Sc2CoZn3 [R-3m]
functional: DFT (r2SCAN)
shear modulus: 58.6 GPa
Young's modulus (Y): 147 GPa
ν: 0.26
D_calc: 6.06 g/cm³
bulk modulus of elasticity: 100 GPa
elastic anisotropy index Aᵁ: 0.22

monoclinic Ba3Bi6GeSe13 [#11]
functional: r2SCAN+rVV10
principal EFG component Vzz at the Ge site: -0.62 ×10²¹ V/m²
quadrupole asymmetry parameter for germanium: 0.86
modulus of the germanium nuclear quadrupole coupling e²Qq/h: 2.95 MHz
highest NQR transition frequency for Ge: 0.462 MHz

hexagonal Zr5Ge4 [#193]
functional: DFT (r2SCAN)
shear modulus: 85.6 GPa
Young's modulus (Y): 210 GPa
ν: 0.23
D_calc: 7.22 g/cm³
bulk modulus of elasticity: 129 GPa
elastic anisotropy index Aᵁ: 0.01

monoclinic Rb3NpO4 [#13]
functional: r2SCAN+U
magnetic moment on the neptunium atom: 1.81 μB

tetragonal Li4RuPdGa2 [#115], 99Ru Mössbauer resonance
functional: DFT (r2SCAN)
Ru isomer shift δ (vs. Ru metal): -0.30 mm/s
quadrupolar coupling constant at the Ru nucleus: 0.01 mm/s

tetragonal Fe2Zn3 [#139]
functional: DFT (r2SCAN)
saturation magnetisation μ_0M_s: 0.93 T
spin polarization ratio at the Fermi level: -27 %

monoclinic Ca3PdZn [#11]
functional: DFT (r2SCAN)
R(450 nm): 50 %
R(550 nm): 63 %
R(633 nm): 68 %
R(650 nm): 68 %

monoclinic AgHg2Br6 [#15]
functional: r2SCAN+rVV10
E_above_hull: 52 meV atom⁻¹
crystal binding energy relative to isolated atoms: 1.92 eV/atom
D_calc: 6.05 g/cm³
energy of formation including the spin-orbit interaction: -0.409 eV/atom